Calculated properties

With r²SCAN+rVV10, we obtain for a lone Ru adatom on the In-alloyed Cu(111) surface, with In in 25% of top-layer sites (remark: functionals disagree on its spin; the added element's arrangement is assumed) a distance to the nearest Cu atom (at its lowest site) of 2.45 Å, a height above the clean surface's outermost atom (at its lowest site) of 1.06 Å, a Bader charge (at its lowest site) of -0.16 e and a magnitude of its Hirshfeld spin moment (at its lowest site) of 1.94 μB.